First-principles data

Task: estimate the HSE06 result for the (110) surface of ScAg8 in I4/mmm (12.2 Å film) (remark: doubtful: it includes the strain energy of another functional's geometry).
Answer: surface energy σ 0.77 J/m2

Q: What does PET-OMAD-S (machine-learned potential) give for hexagonal tantalum molybdenum nitride (Ta2MoN3) in #189?
A: The c44 is 174.7 GPa, the Hill-averaged Poisson ratio is 0.278, the aggregate compressional wave velocity VP is 6.512 km/s, the transverse wave speed cT in a polycrystalline solid is 3.612 km/s and the Debye temperature from elastic constants is 538.3 K.